Computed values

| Formula | Space group | Theory | Mean nearest-neighbour (NN) distance of silicon for a coordination number of 14 [angstrom] |
|---|---|---|---|
| Al3Ni3Ru2Si2 | No. 38 | DFT-r2SCAN | 2.655 |